Computed values

Formula & Case & Method & Remark & Initial-state O 1s binding energy relative to the average for oxygen in the defect-free film [eV] & Initial-state chemical shift of the O 1s XPS binding energy from the same atom's defect-free value [eV] \\
\hline
low-density amorphous InGaZnO$_4$ (5.53 g/cm³) & O atom (bonded to 1 In, 1 Ga and 1 Zn; to 1 In, 2 Ga and 1 Zn without the defect; 3.53 Å from the defect) at an O vacancy holding one H (charge -1; as H on metal; the missing O was bonded to 1 Ga and 2 Zn; nearest metals Ga at 1.6 Å, Zn at 2.4 Å, Zn at 2.8 Å, Zn at 3.3 Å and Ga at 3.3 Å) & r2SCAN & not checked against measurements; a learned potential made the glass; metals trap two of the electrons, and in HSE06 such forms are almost never as stable as charge +1; without the cell's charged background, about 0.2 eV higher per unit of positive charge; with the core hole its sign may differ & -0.01 & -0.40 \\